Computed values

Ba2CN2I2 (C2/m), (001) surface / r2SCAN meta-GGA / γ_surf 0.10 J/m²
Hf3Ni7 (P-1), (011) surface, no spin / r2SCAN meta-GGA / γ_surf 2.33 J/m²
NbHfN2 (P4/mmm), (100) surface / r²SCAN+rVV10 / γ_surf 2.44 J/m²
Mn3Ge5Br16 (Cm), (010) surface / r2SCAN meta-GGA / γ_surf 0.15 J/m²
GaSc2Te (P63/mmc), (10-12) surface / DFT-LDA / γ_surf 0.76 J/m²
fcc Ca (Fm-3m), (111) surface / r2SCAN meta-GGA / γ_surf 0.50 J/m²
Dy2InGe2 (P4/mbm), (110) surface / r2SCAN meta-GGA / γ_surf 0.96 J/m²
CuBiAg2Se4 (I-42m), (111) surface / r²SCAN+rVV10 / γ_surf 0.42 J/m²
HgZnSe2 (I-42d), (102) surface / r2SCAN meta-GGA / γ_surf 0.29 J/m²
GdTe3 (Cmcm), (010) surface / r²SCAN+rVV10 / γ_surf 0.18 J/m²
pyrite-type SiN2, (100) surface / r2SCAN meta-GGA / γ_surf 2.50 J/m²
Nb5HfC4 (C2/m), (100) surface / r2SCAN meta-GGA / γ_surf 2.26 J/m²
GaNbZr (P63/mmc), (11-20) surface / r²SCAN+rVV10 / γ_surf 2.27 J/m²
PdCd (P4/mmm), (211) surface / r2SCAN meta-GGA / γ_surf 1.25 J/m²
AlSmGe2O7 (P21/c), (010) surface / r2SCAN meta-GGA / γ_surf 1.17 J/m²
Ir4Ge5 (P-4c2), (103) surface / r²SCAN+rVV10 (remark: may be polar) / γ_surf 1.90 J/m²
CdPd4Si2 (P42/mnm), (211) surface / r2SCAN meta-GGA / γ_surf 1.19 J/m²
α-MoSi2 (I4/mmm), (101) surface / r2SCAN meta-GGA / γ_surf 2.34 J/m²
L21 GaTiFe2, (100) surface / r2SCAN meta-GGA / γ_surf 1.93 J/m²
FeHg4Ag8Ge3O16 (C2), (31-1) surface / r2SCAN meta-GGA / γ_surf 0.46 J/m²
Ti2Ge3Si (Pmma), (112) surface / DFT (PBEsol) / γ_surf 1.46 J/m²
CuTi3N (Cmcm), (023) surface / r2SCAN meta-GGA / γ_surf 2.31 J/m²
Ta4SiC2 (P63/mmc), (20-23) surface / r2SCAN meta-GGA / γ_surf 2.70 J/m²
OsTa4 (R-3m), (01-12) surface / r2SCAN meta-GGA / γ_surf 2.98 J/m²
Cd2MgTe3 (Cc), (33-1) surface / r2SCAN meta-GGA / γ_surf 0.31 J/m²
Bi3In5 (I4/mcm), (101) surface / RPBE (remark: perhaps lowered by a distortion) / γ_surf 0.16 J/m²
InSr4O5 (I4), (110) surface / r2SCAN meta-GGA (remark: perhaps lowered by a distortion) / γ_surf 0.51 J/m²
minrecordite (CaZnC2O6), (11-26) surface / r2SCAN meta-GGA (remark: perhaps lowered by a distortion) / γ_surf 0.66 J/m²
InSrBaSbO6 (F-43m), (100) surface / r2SCAN meta-GGA (remark: may be polar) / γ_surf 1.20 J/m²
Pd5B2 (C2/c), (110) surface / RPBE / γ_surf 1.27 J/m²
orthorhombic CoLa2O4, (111) surface / r2SCAN meta-GGA / γ_surf 1.00 J/m²
CuAg2PS4 (Pmn21), (010) surface / r2SCAN meta-GGA / γ_surf 0.24 J/m²